Calculations on the Cl<sub>O</sub>–F<sub>i</sub> center in monoclinic zirconium(IV) oxide (charge -1, spin 1/2, on the O site with 3 Zr at a mean 2.09 Å, about C1 symmetry, nucleus: Zr with 7 O at 2.06 to 2.28 Å, 3.16 Å from the atom with the most spin) with DD-PBE0 on HSE06 geometries (remark: hardly checked against measurements for such a metal; the orbital term is left out, and may be large; the isotropic part lacks core polarization) yield a ⁹¹Zr anisotropic hyperfine coupling constant b (A∥ = a + 2b) of -5.23 MHz.